DFT results

When IrV (I41/amd, #141) (with the lattice vectors of TaIr) is calculated with HISS, the N(E) within ~0.2 eV of EF is 0.492 states/eV per atom and the avg. Fermi velocity vF is 4.148 10⁵ m/s.
When Au3SbSeTe3 (R3m, #160) is calculated with HSE06, the N(E) within ~0.2 eV of EF is 0.430 states/eV per atom.
We ran LDA on PbSc2RuO6 (R3) and found that its N(E) within ~0.2 eV of EF is 0.503 states/eV per atom, its spin polarization ratio near the Fermi energy is -89.20 % and its largest atomic spin magnetic moment is 1.369 μ_B.
We ran HSE06 on In2Au2Sb (P-3m1, #164) (-1.5% [11-20] uniaxial strain) and found that its N(E) within ~0.2 eV of EF is 0.357 states/eV per atom.